Simulation summary

Within r²SCAN, ZrIrCu (Cmcm) (at 5 GPa) is found to have a first-shell Zr bond distance (max.) of 3.348 Å and a (V − V_0)/V_0 of -2.516 %. FeGa (Pm-3m, cubic) was studied in PBEsol+SOC, where its largest single-site spin moment (m_max) equals 0.817 μ_B and its largest single-atom μ_orb (magnitude) equals 0.047 μ_B. Within PBEsol, Ti2MoAu (Fm-3m, cubic) (remark: without LO-TO splitting) is found to have a highest Γ-point phonon frequency of 238 1/cm. Within r2SCAN+D3(BJ), IrSF (P3m1, trigonal) (at 6 GPa) is found to have a calculated lowest direct bandgap of 2.246 eV. Within LDA (VWN), half-Heusler HfCoBi is found to have an effective mass of electrons of 1.46 m_e. Within GAM, Cs2CdZnF6 (Fm-3m) is found to have a direction-averaged optical dielectric constant of 2.537, a direction-averaged n(0) of 1.593 and a n_e − n_o of 0.000. Within TPSS, wurtzite BeO (P63mc) (remark: doubtful: it includes the strain energy of another functional's geometry) is found to have an energy relative to the P42/mnm phase of -19.85 meV per atom. TiNbC2 (Pmm2, orthorhombic) was studied in r²SCAN, where its density of electronic states g(E) within roughly 0.2 eV on either side of the Fermi level equals 0.719 states/eV per atom and its ⟨v_F⟩ equals 2.887 10⁵ m/s.